Calculated properties

methyl-terminated amorphous SiO2 with residual OH (2.8 Si-CH3 and 1.4 OH per nm²), a model of SiOCH, reaction O-H* + Ru(EtCp)2 → O-Ru(EtCp)* + EtCpH (Ru(EtCp)2 = bis(ethylcyclopentadienyl)ruthenium) at a full inhibitor layer of HCOOH (bound by HCOOH + OH* → CHO2* + H2O; 1.4 per nm²), less one molecule per cell,, lateral cell area 1.45 nm², under 10 Pa of gas; transition-state theory on r²SCAN+rVV10 (remark: not checked against measurements; one patch of a glass that a learned potential made; the slab may have a lower form; with estimated vibrations); log10 of the net turnover frequency in s⁻¹ at 150 °C, neglecting competing reactions: -25.4; log10 of the net turnover frequency in s⁻¹ at 250 °C, neglecting competing reactions: -19.7; log10 of the net turnover frequency in s⁻¹ at 350 °C, neglecting competing reactions: -16.1